transition-state theory on ωB97M-V//r²SCAN+rVV10 predicts that trimethylaluminium adsorbed on a full inhibitor layer of acetic acid (bound by AcOH + OH* → C2H3O2* + H2O; 5.4 per nm²) on amorphous Al2O3 with 7.2 OH per nm² (1.11 nm² cell) (remark: not checked against measurements; one patch of a glass that a learned potential made; the reference layer relaxed to a lower form; the slab has a lower form; with estimated vibrations) has an Arrhenius activation energy for molecular desorption (250 °C) of 1.32 eV, a log10(k_des/s⁻¹) for molecular desorption at 150 °C of 3.2, a log10(k_des/s⁻¹) for molecular desorption at 250 °C of 6.2 and a log10(k_des/s⁻¹) for molecular desorption at 350 °C of 8.3.